* the reaction AlH3(N(CH3)3)* → AlH2(N(CH3)3)* + H* on IrAl(110): non-spin-polarized r2SCAN+rVV10//rev-vdW-DF2 in VASP (remark: the same calculation in rev-vdW-DF2 missed its lab check; these minima needn't be the lowest) forward barrier from the local minimum just before the transition state 0.180 eV, reverse barrier from the local minimum just after the transition state 0.012 eV
* reaction CHCHCHCCHO* + O* → CCHCHCCHO* + OH* on the Ir(111) surface: non-spin-polarized r2SCAN+rVV10//rev-vdW-DF2 (remark: the same calculation in rev-vdW-DF2 missed its lab check; these minima needn't be the lowest) forward barrier from the local minimum just before the transition state 1.272 eV, reverse barrier from the local minimum just after the transition state 1.033 eV